Computed values

Compound	Symmetry	Theory	Shear modulus G [GPa]	E [GPa]	Poisson's coefficient ν	Calculated density [g/cc]	K [GPa]	Universal anisotropy
BaCa2O3	P-3m1	r2SCAN	58.4	146	0.25	4.58	97.5	0.04